Computed values

CoRuS4 [P2_1/c, #14] by r2SCAN => bulk modulus 141 GPa
CaIn2HfO6 [R3] by r2SCAN => bulk modulus 159 GPa
BBaO4Sb [Pnma, #62] by r2SCAN => bulk modulus 54 GPa
F6K2Tc [P-3m1, #164] by r2SCAN => bulk modulus 33 GPa
AgO8PtS2 [C2/m, #12] by r2SCAN => bulk modulus 50 GPa
Ba2BiSn3Zn4 [P-4m2, #115] by r2SCAN => bulk modulus 49 GPa
Cl2OPd2 [I4_1/amd, #141] by r2SCAN => bulk modulus 55 GPa
VPd6Ga [P4/mmm] by r2SCAN => bulk modulus 181 GPa
InRh4Se8 [F-43m] by r2SCAN => bulk modulus 65 GPa
Ag2Se4SnSr [I222, #23] by r2SCAN+rVV10 => bulk modulus 40 GPa
GaMo6Si [Pm-3, #200] by r2SCAN => bulk modulus 254 GPa
In3Mn2Zr3 [P-62m, #189] by r2SCAN => bulk modulus 92 GPa
MoTaTi [Cmcm, #63] by r2SCAN => bulk modulus 183 GPa
FePd5S [P4/mmm, #123] by r2SCAN => bulk modulus 163 GPa
Ag2CuSe4Te [I-4, #82] by r2SCAN+rVV10 => bulk modulus 52 GPa
LuO2Rb [R-3m, #166] by r2SCAN => bulk modulus 94 GPa
Pt2CrS6 [C2/m] by r2SCAN+rVV10 => bulk modulus 54 GPa
LiNNi [Pmc2_1, #26] by r2SCAN => bulk modulus 66 GPa
ordered ScSb0.8As0.2 [I4/mmm, #139] by r2SCAN => bulk modulus 73 GPa
Zr3Zn2Al4 [C2/m] by r2SCAN => bulk modulus 116 GPa
CuPt-ordered In0.5Ga0.5As by r2SCAN+rVV10 => bulk modulus 65 GPa
Al2O9Se3 [P6_3/m, #176] by r2SCAN => bulk modulus 43 GPa
B6Sc2Ta [P6/mmm, #191] by r2SCAN => bulk modulus 237 GPa
Ti6CoNi [I4/mmm] by r2SCAN => bulk modulus 127 GPa